Calculated properties

Task: estimate the rev-vdW-DF2//r2SCAN+rVV10 result for the removal of one surface atom as SiCl2(g) on originally adsorbate-free Si(111) in the (2×2) adatom/rest-atom reconstruction, with 11.7 Cl nm⁻² added by adsorption (in-plane supercell area: 1.53 nm2) (remark: not checked against measurements; a rebuilt layer, which a real surface needn't reach; an upper bound).
Answer: removal energy (at the easiest site found, with any ligands taken from the surface) 0.72 eV

Task: estimate the HSE06 result for intralayer interstitial B in free-standing monolayer HfS₂ (1T phase) (remark: a further charge may be stable; a charge is only barely stable).
Answer: most stable charge with Fermi level in mid gap 1 e, highest stable charge 2 e and lowest stable charge -1 e

Task: estimate the LC-ωPBE-D3(BJ)/SMD//B3LYP-D4 result for the aqueous cleavage of the Si-O bond of Si(OH)F2-OSiH3 (a cluster model of SiO2) by water (1 further explicit water, in pure water, associative path) (remark: this method missed its lab check; the change with temperature is unreliable).
Answer: log10 of the Eyring rate per bond in s⁻¹ (80 °C, in pure water) 1.9 and log10 of the Eyring rate per bond in s⁻¹ (160 °C, in pure water) 2.5

Task: estimate the r2SCAN result for an O atom (bonded to 3 Ga; 2.09 Å from the defect) at an O vacancy holding two H (charge 0; as two H on metals; the missing O was bonded to 3 Ga; nearest metals Ga at 1.7 Å, Ga at 1.9 Å, Ga at 2.0 Å, Ga at 3.2 Å and Zn at 3.2 Å) in amorphous GaZnO_x (Ga/Zn = 5/1) (remark: not checked against measurements; a learned potential made the glass; includes a lasting rearrangement of the glass; with the core hole its sign may differ).
Answer: initial-state O 1s binding-energy shift (relative to its element's mean in the defect-free film) 0.01 eV and initial-state O 1s binding-energy shift (relative to the same atom without the defect) 0.53 eV

Q: What does PW6B95-D3(BJ)//ωB97X-D3(BJ) give for the insertion reaction Sn(CH₃)₄ + GeH₂ → Sn(GeH₂CH₃)(CH₃)₃ in the gas phase (remark: the same calculation in ωB97M-V missed its lab check on activation energies)?
A: The activation enthalpy at 298 K (from separated reactants, singlet path) is -0.1 kJ/mol.

Q: What does CCSD(T) with a fixed core hole on r2SCAN+rVV10 geometries give for a C atom (bonded to 2 H, C and S) of gaseous ethanethiol (EtSH) (isolated molecule)?
A: The core-level C 1s binding-energy shift (relative to C bonded to 4 H in gaseous CH4) is 0.58 eV.

Q: What does a mean-field microkinetic model on rev-vdW-DF2 (worse than guessing on published processes) give for thermal ALD of Cu on Cu(111) from Cu(acac)2, then H2O (doses: 10 Pa for 2 s then 100 Pa for 10 s, with 5 s purges, acac: acetylacetonate) (remark: this model missed its lab check; the precursor already loosens a ligand as it lands; the model has no sink for the precursor's carbon, so any that stays limits growth; saturation is unsure, as dense layers rebuild the surface; no growth of Cu, with solid C favoured; that may be false, as this functional puts deposition too far uphill)?
A: The net Cu growth per cycle (200 °C) is 0.00 atoms/nm².

Q: What does r2SCAN+rVV10 give for ZrO₂ in the polar orthorhombic Pca2_1 phase (coherent (nucleation-free) switching via the tetragonal phase, (011) film, 0% biaxial strain) (remark: this method missed its lab check; real films switch at far lower fields)?
A: The intrinsic coercive field from the path's steepest slope (forward) is 10.7 MV/cm and the intrinsic coercive field from the path's steepest slope (backward) is 10.8 MV/cm.